chalcopyrite ZnGeP2 in I-42d, #122, temperature: 600 by Boltzmann equation in the hybrid HSE06 -> mean phonon thermal conductivity at 600 K from Boltzmann transport with the HSE06 hybrid functional 18.08 W/m-K, lattice thermal conductivity along the least conductive direction at 600 K (BTE, HSE06) 17.77 W/m-K, max-to-min anisotropy ratio of the phonon thermal conductivity at 600 K from HSE06 BTE calculations 1.05, average phonon linewidth-to-frequency ratio at 600 K from the Boltzmann transport equation with HSE06 1.63 %
zircon-type ZrSiO4, temperature: 600 by Boltzmann equation in the hybrid HSE06 -> mean phonon thermal conductivity at 600 K from Boltzmann transport with the HSE06 hybrid functional 10.01 W/m-K, lattice thermal conductivity along the least conductive direction at 600 K (BTE, HSE06) 9.32 W/m-K, max-to-min anisotropy ratio of the phonon thermal conductivity at 600 K from HSE06 BTE calculations 1.22, average phonon linewidth-to-frequency ratio at 600 K from the Boltzmann transport equation with HSE06 2.00 %, coherence fraction κC/κL at 600 K (HSE06, BTE) 6.00 %
Mg2Si5N8 in Cc, #9, temperature: 600 by Boltzmann equation in the hybrid HSE06 -> mean phonon thermal conductivity at 600 K from Boltzmann transport with the HSE06 hybrid functional 5.37 W/m-K, lattice thermal conductivity along the least conductive direction at 600 K (BTE, HSE06) 4.29 W/m-K, max-to-min anisotropy ratio of the phonon thermal conductivity at 600 K from HSE06 BTE calculations 1.55, average phonon linewidth-to-frequency ratio at 600 K from the Boltzmann transport equation with HSE06 2.49 %, coherence fraction κC/κL at 600 K (HSE06, BTE) 23.76 %
Al2MoO6 in P42/mnm, temperature: 600 by Boltzmann equation in the hybrid HSE06 -> mean phonon thermal conductivity at 600 K from Boltzmann transport with the HSE06 hybrid functional 4.86 W/m-K, lattice thermal conductivity along the least conductive direction at 600 K (BTE, HSE06) 4.47 W/m-K, max-to-min anisotropy ratio of the phonon thermal conductivity at 600 K from HSE06 BTE calculations 1.13, average phonon linewidth-to-frequency ratio at 600 K from the Boltzmann transport equation with HSE06 6.14 %, coherence fraction κC/κL at 600 K (HSE06, BTE) 25.50 %
SrSm2O4 in Fd-3m, #227, temperature: 600 by Boltzmann equation in the hybrid HSE06 -> mean phonon thermal conductivity at 600 K from Boltzmann transport with the HSE06 hybrid functional 5.59 W/m-K, lattice thermal conductivity along the least conductive direction at 600 K (BTE, HSE06) 5.59 W/m-K, max-to-min anisotropy ratio of the phonon thermal conductivity at 600 K from HSE06 BTE calculations 1.00, average phonon linewidth-to-frequency ratio at 600 K from the Boltzmann transport equation with HSE06 4.97 %, coherence fraction κC/κL at 600 K (HSE06, BTE) 8.59 %